DFT results

GaN with dual cation substitution by Li (12.5%) and Si (25%) in the layered-hexagonal (h-BN-type) phase, layers held planar, zero pressure, one Ga₃₀Si₁₂Li₆N₄₈ SQS
functional: r2SCAN+rVV10
effective coordination of Ga atoms: 3.9
mean bond length at Ga sites: 1.950 Å
effective coordination of Li atoms: 4.2
mean bond length at Li sites: 2.063 Å
effective coordination of Si atoms: 4.0
mean bond length at Si sites: 1.792 Å

zinc blende GaN with Be on 4.17% of the cation sites and Ge on 4.17% of the cation sites, stress-free, one quasi-random Ga44Be2Ge2N48 cell
functional: r2SCAN+rVV10
effective coordination of Ga atoms: 4.0
mean bond length at Ga sites: 1.942 Å
effective coordination of Ge atoms: 4.0
mean bond length at Ge sites: 1.875 Å
effective coordination of Be atoms: 3.9
mean bond length at Be sites: 1.816 Å

Hf₀.₂₅Zr₀.₇₅O₂:Ga (Pca2₁, 6.25% cation-site substitution, 1.56% of O sites vacant for charge balance), zero pressure, one Zr₂₃Hf₇Ga₂O₆₃ SQS
functional: r2SCAN+rVV10
effective coordination of Ga atoms: 4.9
mean bond length at Ga sites: 1.958 Å
effective coordination of Zr atoms: 6.5
mean bond length at Zr sites: 2.138 Å
effective coordination of Hf atoms: 6.6
mean bond length at Hf sites: 2.127 Å

GaN with dual cation substitution by Zn (16.7%) and Sn (16.7%) in the layered-hexagonal (h-BN-type) phase, layers held planar, zero pressure, one Ga₃₂Zn₈Sn₈N₄₈ SQS
functional: r2SCAN+rVV10
effective coordination of Ga atoms: 3.5
mean bond length at Ga sites: 1.946 Å
effective coordination of Zn atoms: 3.3
mean bond length at Zn sites: 2.001 Å
effective coordination of Sn atoms: 4.4
mean bond length at Sn sites: 2.086 Å

Hf₀.₂₅Zr₀.₇₅O₂:Ga (Pca2₁, 12.5% cation-site substitution, 3.12% of O sites vacant for charge balance), zero pressure, one Zr₂₁Hf₇Ga₄O₆₂ SQS
functional: r2SCAN+rVV10
remark: the polar phase is strongly distorted
effective coordination of Ga atoms: 5.1
mean bond length at Ga sites: 1.958 Å
effective coordination of Zr atoms: 6.4
mean bond length at Zr sites: 2.131 Å
effective coordination of Hf atoms: 6.3
mean bond length at Hf sites: 2.112 Å

cubic zinc-blende GaN with 12.5% of the cations substituted by Li and 25% by Ti, zero pressure, one Ga₃₀Ti₁₂Li₆N₄₈ SQS
functional: r2SCAN+rVV10
effective coordination of Ga atoms: 3.9
mean bond length at Ga sites: 1.944 Å
effective coordination of Li atoms: 3.7
mean bond length at Li sites: 2.025 Å
effective coordination of Ti atoms: 3.9
mean bond length at Ti sites: 1.918 Å

Hf₀.₇₅Zr₀.₂₅O₂:Ga (Pca2₁, 12.5% cation-site substitution, 3.12% of O sites vacant for charge balance), zero pressure, one Hf₂₁Zr₇Ga₄O₆₂ SQS
functional: r2SCAN+rVV10
effective coordination of Ga atoms: 5.1
mean bond length at Ga sites: 1.958 Å
effective coordination of Hf atoms: 6.3
mean bond length at Hf sites: 2.113 Å
effective coordination of Zr atoms: 6.6
mean bond length at Zr sites: 2.137 Å